First-principles data

Al2CuAg (space group Imm2), (100)-oriented surface, film thickness 5.8 Å by PBE → DOS near EF (about ±0.2 eV) 0.305 states/eV per atom
Pd2GaSb (space group Pmn21) by PBEsol → DOS near EF (about ±0.2 eV) 0.289 states/eV per atom
PdMg, (110) thin film, ~9 Å thick, outermost Mg replaced by Ca by LDA (remark: doubtful) → DOS near EF (about ±0.2 eV) 0.399 states/eV per atom
PtFe3, (111) thin film, ~9 Å thick, outermost Fe replaced by Mn by PW91 → DOS near EF (about ±0.2 eV) 1.129 states/eV per atom, maximum local spin moment 3.502 Bohr magnetons
NiAl (space group C2/m), (100) surface, 10.7 Å film by PBEsol → DOS near EF (about ±0.2 eV) 0.588 states/eV per atom
marcasite-type NaO2, (010)-oriented surface, film thickness 8.3 Å by r2SCAN → DOS near EF (about ±0.2 eV) 1.003 states/eV per atom
AuLa (space group Pm-3m), (110)-oriented surface, film thickness 10.5 Å by RPBE → DOS near EF (about ±0.2 eV) 0.973 states/eV per atom
YAuPb (space group F-43m), (110) surface, 11.9 Å film by revPBE → DOS near EF (about ±0.2 eV) 0.443 states/eV per atom